compound & symmetry & functional & remark & heat of formation [eV/atom] \\
\hline
PtS4Se4Sn3 & P3m1 & HSE06+D3(BJ) & - & -0.53 \\
Sc2Te & P63mc & PBEsol & - & -0.62 \\
Al2C & P63/mmc & LDA & - & -0.01 \\
CdHg4Se2Te3 & Imm2 & PBEsol & - & -0.22 \\
As2In5Sb3 & Imm2 & PBEsol & - & -0.11 \\
BeHg3S2Te2 & Cmm2 & HSE06 & - & -0.34 \\
AuCdNiSr & R3m & OFR2 & - & -0.28 \\
Cs2Li2HfSe4 & C222 & optB86b-vdW & doubtful: it includes the strain energy of another functional's geometry & -1.38 \\
IrScSn & F-43m & HSE06 & - & -0.81 \\
Pb2Cd2S3Se & R-3m & r2SCAN & - & -0.69 \\
In4N3P & Pm & LAK & doubtful: it includes the strain energy of another functional's geometry & -0.13 \\
Ag2CdPbS2Se2 & Fmm2 & AM05 & - & -0.20 \\
Pt4S3Se & I-42m & r2SCAN & - & -0.50 \\
CdLi2O4Ti & I-4 & RPA@r2SCAN & - & -2.35 \\
AlC2W2Zr3 & P3m1 & LDA & doubtful: it includes the strain energy of another functional's geometry & -0.24 \\
AlRh4TiZn2 & P4/mmm & r2SCAN+D3(BJ) & - & -0.88 \\